Ga2Al2N3P (Cmm2, No. 35), biaxial ε_∥ = +0.5%, (001) plane
functional: HSE06
calculated band gap: 0.90 eV

Sc2GaAl2N5 (R3m, No. 160)
functional: r2SCAN
hole mass (harmonic mean over directions): 0.724 m_e

In2Ga3P2As3 (Imm2), -2% biaxial strain in the (001) plane
functional: LDA
calculated smallest direct gap: 0.158 eV

Fe6Co2NiPd3 (C2/m)
functional: EAM (force field)
transverse speed of sound in a polycrystal: 2.303 km/s
elastic Debye temperature: 332.3 K